First-principles data

With PBEsol, we obtain for PtNi₃ in No. 166 (ferromagnetic) a cell parameter a of 2.599 Å, a lattice parameter c of 48.77 Å, a mass per unit volume of 12.96 g cm⁻³ and an average nearest-neighbour interatomic distance of 2.469 Å.